DFT results

Formula; Space group; Case; Method; Remark; Theoretical bandgap energy [eV]; experiment
Ta5Sb4; I4/m; (001) surface plane, film thickness 7.0 Å; HSE06; -; 0.00; -
tantalum monoxide (TaO); Pm-3m; (110) surface plane, film thickness 15.8 Å; r²SCAN; -; 0.00; -
CsAlTe2; I4/mcm; (100) surface plane, film thickness 9.0 Å; GGA-PBEsol; -; 2.37; -
Ni2CuAl3; P4/mmm; (110) surface plane, film thickness 6.1 Å; LDA; -; 0.00; -
BaSrMgAs2; Cmc2_1; (010) surface plane, film thickness 17.3 Å; HISS+SOC; -; 1.57; -
Ti3AlC; R-3m; -; r²SCAN; -; 0.00; -
TlInAl2Po4; I422; -; GGA-PBEsol; -; 0.00; -
Ta2NbC3; Cmcm; -; LDA; -; 0.00; -
InGaSSe2; R3m; 2D slab, 2-layer; HSEsol; doubtful: the run may have ended in a false, metastable or unconverged electronic or spin state; 0.24; -
CsRb2TaS2Se2; Fmm2; -; DD-r2SCANH; -; 4.41; -
YAuSi; P6_3mc; -; GGA-PBEsol; -; 0.00; -
CoIrPt2Si2; P-4m2; -; SOGGA11; -; 0.00; -
Ca2Rh2Sb; C2/c; (010) surface, 11.3 Å film; HISS; -; 0.00; -
α-lithium gallate; R-3m; -; GW (G0W0 from PBE); -; 6.05; LiGaO2 (orthorhombic, Pna21): band gap = 5.6 eV
Zr2Sn2S7Se; Pm; 2D slab, 2-layer; HSE12; -; 1.31; -
Y5Bi4Se; I4/m; (110) surface plane, film thickness 13.7 Å; HSE06; -; 0.00; -